{"compound": "B at the Σ3(111)[1-10] coherent twin boundary in fcc Ir", "system": "interstitial dopant, areal concentration 5.21×10¹⁸ m⁻²", "method": "r²SCAN", "remark": "the solute's site lies off the boundary plane", "shortest boron-iridium distance [angstrom]": 2.07, "Bader-analysis charge state of the boron solute (negative = electrons gained) [e]": 0.37, "additional expansion perpendicular to the boundary plane vs. the clean boundary [angstrom]": 0.30}